First-principles data

| formula | space group | case | theory | remark | result |
|---|---|---|---|---|---|
| Ag2HgPbSe2Te2 | Fmm2 | - | r2SCAN meta-GGA | metallic, and in good metals electrons carry most of the heat; the lattice part leaves out scattering by electrons, so may be too high | lowest Γ-point phonon frequency excluding acoustic modes (imaginary reported as negative) 20.09 cm^-1; average κ_L at 300 K 0.610 W/m-K; mean phonon thermal conductivity κ_ph at 300 K, excluding phonon-isotope scattering 0.610 W/m-K |
| Ni4W | R-3m | - | r2SCAN meta-GGA | without LO-TO splitting | highest Γ-point phonon frequency 280 cm^-1 |
| As2OS2 | P1 | - | rVV10 | - | Voigt–Reuss–Hill shear modulus 11.48 GPa; Hill Young's modulus E_H 28.98 GPa; Poisson's ratio (Voigt–Reuss–Hill average) 0.262 |
| B3N2P | I-4m2 | P = 10 GPa | r2SCAN meta-GGA | without LO-TO splitting | highest Γ-point phonon frequency 1084 cm^-1 |